Calculated properties

Within HSE12, Ra4Sr2Se3S3 (C2) (remark: doubtful: it includes the strain energy of another functional's geometry) is found to have a ΔE_mix vs. Immm Ra2SrS3 and Immm Ra2SrSe3 of 6.965 meV atom⁻¹.